DFT results

AgCsS3U (space group No. 63)
functional: r2SCAN+rVV10
per-atom electron population of the occupied Cs(5p) states: 6.0
normalized first moment of the occupied Cs 5p projected density of states about the VBM: -8.67 eV
per-atom electron population of the occupied Ag(4d) states: 9.7
normalized first moment of the occupied Ag 4d projected density of states about the VBM: -4.51 eV
per-atom electron population of the occupied U(6d) states: 2.4
per-atom electron population of the occupied U(5f) states: 2.9

Gd2PtBr2 (space group R-3m)
functional: HSE06
theoretical energy band gap: 0.00 eV

AuO6V2 (space group No. 2)
functional: r2SCAN+U
convex hull distance ΔE_hull: 51 meV/atom
density: 5.35 g/cm³
formation enthalpy with spin-orbit coupling: -1.781 eV/atom

Zr10GeSb6 (space group P-31m)
functional: r2SCAN
bulk modulus B: 121 GPa

Zr3Rh (space group Cmcm)
functional: r2SCAN
principal component of the electric field gradient at the rhodium site: 11.8 ×10²¹ V/m²
asymmetry parameter of the electric field gradient at Rh: 0.39

AsLa2Pd2Si (space group No. 187)
functional: r2SCAN
imaginary dielectric function ε2 (interband only) at 3 eV: 10
imaginary dielectric function ε2 (interband only) at 5 eV: 7.9

AlZr2 (space group No. 63)
functional: r2SCAN
average net Bader charge per Zr atom: 0.53 e
average net Bader charge per Al atom: -1.07 e

V2CrIrN (space group P4/mmm)
functional: r2SCAN
average Bader volume per V atom: 9.0 Å³
average Bader volume per Cr atom: 9.6 Å³
average Bader volume per Ir atom: 22.3 Å³
average Bader volume per N atom: 8.8 Å³

Pt4RhTi (space group No. 12)
functional: r2SCAN
ρλ figure of merit along the worst transport axis: 12.2 ×10⁻¹⁶ Ω m²

O3PuSc (space group No. 62)
functional: r2SCAN
Pu-projected spin moment magnitude from a calculation with spin-orbit coupling: 4.19 μB
net μ_spin (SOC): 4.85 μB per formula unit

Al3Ti5 (space group No. 65)
functional: r2SCAN
remark: metallic, and in good metals electrons carry most of the heat
ratio of bulk modulus to shear modulus: 1.66
longitudinal speed of sound: 6.92 km/s
sound velocity vT (shear mode): 4.00 km/s
average acoustic velocity: 4.44 km/s
characteristic Debye temperature Θ: 520 K
lower limit of lattice thermal conductivity: 1.3 W/m·K

AgBiK2 (space group No. 63)
functional: r2SCAN shifted to the HSE06 gap with spin–orbit coupling
RI at 589 nm (along a): 2.93
nb(589 nm): 4.49
refractive index along the c axis at 589 nm: 3.63

C2CaNi8Y (space group No. 191)
functional: r2SCAN
average net Bader charge per Ca atom: 1.29 e
average net Bader charge per Y atom: 1.72 e
average net Bader charge per Ni atom: -0.13 e
average net Bader charge per C atom: -0.98 e

ClF2PbRb (space group No. 63)
functional: r2SCAN
cell volume per atom: 23.1 A^3/atom

Mg3PuN4 (space group P2/c)
functional: r2SCAN
E(VB) − E(VB−1) in the spin channel of the valence-band maximum: 0.00 eV

TaNb2Fe5B2 (space group P4/mbm)
functional: r2SCAN
ΔEf: -0.21 eV/atom

Y4MgSe5 (space group I4/m)
functional: r2SCAN
ΔEf: -1.86 eV/atom

SnZn3 (space group No. 2)
functional: r2SCAN
R(450 nm): 81 %
R(550 nm): 79 %
R(633 nm): 78 %
R(650 nm): 78 %

LuO4W (space group No. 88)
functional: r2SCAN+U
W-projected spin moment magnitude from a calculation with spin-orbit coupling: 0.37 μB

CaY2GaN (space group P4/mmm)
functional: r2SCAN
average Bader volume per Ca atom: 13.7 Å³
average Bader volume per Y atom: 17.5 Å³
average Bader volume per Ga atom: 42.6 Å³
average Bader volume per N atom: 16.4 Å³

AlCa2Zn (space group No. 225)
functional: r2SCAN
wavelength at the reflectance minimum: 640 nm
dip reflectivity R_dip: 45 %

Ba3Ce2PaP6 (space group C2/m)
functional: r2SCAN+rVV10
cell volume per atom: 28.7 A^3/atom

Ba3Bi4O12 (space group No. 229)
functional: r2SCAN
R(450 nm): 12 %
R(550 nm): 9 %
R(633 nm): 7 %
R(650 nm): 6 %

LaNiRhP2 (space group P4/nmm)
functional: r2SCAN
R(450 nm): 45 %
R(550 nm): 53 %
R(633 nm): 50 %
R(650 nm): 49 %